DFT results

compound & system & method & remark & result \\
\hline
the reaction CH2C* → CHC* + H* on Ir(111) & - & RPBE//rev-vdW-DF2 & not checked against measurements & reaction energy relative to isolated adsorbed species, without coadsorbate interactions 0.75 eV \\
bare W(110) & ordered monolayer of the thiol C11H22S (R-SH → RS* + ½ H2, R = undec-10-enyl), 4.72 molecules per nm², 1 per cell & optB88-vdW on rev-vdW-DF2 geometries & this kind of calculation missed its lab check; such changes were mostly too negative; noisy by about 0.05 eV & work function shift ΔΦ on coating -1.85 eV \\